Computed values

[PET-OMAD-S (machine-learned potential)] Y4Si3Ge3 (Cm): atomic volume = 20.4 Å3/atom
[PBEsol] ZrPbO4 (zirconium lead oxide) (I41/a): atomic volume = 12.1 Å3/atom
[r2SCAN] double perovskite La2ZnIrO6: atomic volume = 12.6 Å3/atom
[LDA] K2MgSnTe4 (potassium magnesium tin telluride) (I-42m): atomic volume = 31.4 Å3/atom
[PET-OMat-S (machine-learned potential)] Fe-Sn compound Fe5Sn (C2/m): atomic volume = 13.1 Å3/atom
[MACE-MPA-0 (machine-learned potential)] Cs2IrCl4Br2 (I4/mmm): atomic volume = 34.9 Å3/atom
[MACE-MPA-0+D3(BJ) (machine-learned potential)] ordered In0.4Ga0.4Al0.2As0.6Sb0.4 (Cm): atomic volume = 27.2 Å3/atom
[r2SCAN] Zr-Pt-Zn-Ga compound Zr3Pt3Zn2Ga (Amm2): atomic volume = 17.5 Å3/atom